Calculated properties

When monoclinic Al5GaSe6 [Cm] is calculated with PET-OMAD-S+D3(BJ) (machine-learned potential), the heat of formation is -0.59 eV per atom.